First-principles data

Compound; Symmetry; Method; Result
Sc3ZnGa2; P-3m1, no. 164; DFT (r2SCAN); V_zz at the Zn nucleus 0.01 ×10²¹ V/m²
C12H8Cl2CoN4; Fdd2, no. 43; r2SCAN+rVV10; "V_zz at the Co nucleus 11.4 ×10²¹ V/m²; η_Q(Co) 0.88; magnitude of e²qQ/h at the Co site 115 MHz; maximum cobalt nuclear quadrupole resonance (NQR) frequency 22.6 MHz; V_zz at the Cl nucleus -7.16 ×10²¹ V/m²; η_Q(Cl) 0.34"
PtCuAu2; R3m, no. 160; DFT (r2SCAN); "V_zz at the Cu nucleus -2.59 ×10²¹ V/m²; η_Q(Cu) 0.00; magnitude of e²qQ/h at the Cu site 13.8 MHz; maximum copper nuclear quadrupole resonance (NQR) frequency 6.89 MHz"
CaW(PO4)2; C2/m; r2SCAN+U; "V_zz at the Ca nucleus -4.08 ×10²¹ V/m²; η_Q(Ca) 0.74; magnitude of e²qQ/h at the Ca site 4.02 MHz; maximum calcium nuclear quadrupole resonance (NQR) frequency 0.812 MHz; V_zz at the W nucleus 34.0 ×10²¹ V/m²; η_Q(W) 0.40"
Ca2CuNSe; P4/mmm, no. 123; DFT (r2SCAN); "V_zz at the Se nucleus -5.85 ×10²¹ V/m²; η_Q(Se) 0.00"
RaSr4Cl10; R-3m, no. 166; r2SCAN+rVV10; "V_zz at the Ra nucleus 1.15 ×10²¹ V/m²; η_Q(Ra) 0.00"
MoAs4; C2/c, no. 15; DFT (r2SCAN); "V_zz at the Mo nucleus 8.34 ×10²¹ V/m²; η_Q(Mo) 0.35; magnitude of e²qQ/h at the Mo site 4.44 MHz; maximum molybdenum nuclear quadrupole resonance (NQR) frequency 1.30 MHz"
Ba2Cu2Ga; R-3m, no. 166; r2SCAN+rVV10; "V_zz at the Ba nucleus -8.33 ×10²¹ V/m²; η_Q(Ba) 0.00; magnitude of e²qQ/h at the Ba site 47.5 MHz; maximum barium nuclear quadrupole resonance (NQR) frequency 23.8 MHz; V_zz at the Cu nucleus 6.70 ×10²¹ V/m²; η_Q(Cu) 0.00"